First-principles data

| Formula | Space group | System | Functional | Maximum host-atom displacement Δr_max [Å] |
|---|---|---|---|---|
| Sr2PbO4 | Pbam, no. 55 | neutral vacant oxygen site (next to 1 Pb), calculated in a cell of 28 atoms | DFT (PBEsol) | 0.169 |
| InCu3O2 | R-3m | neutral In vacancy, 24-atom cell | DFT (PBEsol) | 0.108 |
| Ga2BiSe4 | P4/nnc | neutral Cu interstitial, 28-atom cell | DFT (r2SCAN) | 0.145 |
| quartz (SiO2) | P3121, no. 152 | neutral lithium interstitial defect, calculated in a cell of 27 atoms | DFT (PBEsol) | 0.179 |